Computed values

* GeS2 [I-42d], point defect Ir_Ge, 1 in 10: mBEEF (remark: doubtful: it includes the strain energy of another functional's geometry) ΔE_sub 2.70 eV
* HfGa2-type TiAl2, point defect Cr_Al (next to 8 Al and 4 Ti), 1 in 16: GGA-PBEsol ΔE_sub 1.12 eV
* Cu2CrGaO4 (copper chromium gallium oxide) [C2/m], point defect Ni_Cu, 1 in 8: r2SCAN+rVV10 (remark: doubtful: it includes the strain energy of another functional's geometry) ΔE_sub 0.56 eV
* intermetallic LiZr3 [I4/mmm], point defect W_Li, 1 in 8: DFT-LDA (remark: doubtful: it includes the strain energy of another functional's geometry) ΔE_sub 0.57 eV
* FeSi2 [P4/mmm], Ni substituting for Si, 1 in 16: MACE-MPA-0 (machine-learned potential) ΔE_sub 0.48 eV
* intermetallic Ru2Pt3 [R-3m], point defect Pd_Pt (next to 12 Pt), 1 in 21: HSE (remark: doubtful: it includes the strain energy of another functional's geometry) ΔE_sub -0.08 eV
* CdHg2Zn2Te5 (cadmium mercury zinc telluride) [P1], point defect Al_Zn (site 2 of 2), 1 in 6: r²SCAN (remark: doubtful: the k-mesh, or the interpolation on it, may be too coarse) ΔE_sub 0.82 eV
* intermetallic Sr2Ag3InBi4 [C222], point defect Mg_Ag (4-fold site), 1 in 9: GGA-PBEsol ΔE_sub -0.32 eV